crystal; functional; remark; Schottky barrier to the conduction band [eV]; Schottky barrier to the valence band [eV]
hexagonal Ru (0001)/cubic OsSi (110); r2SCAN+rVV10 with HSE06 band edges; this method failed a lab check: a barrier's change between two metals on one substrate; 0.73; 0.06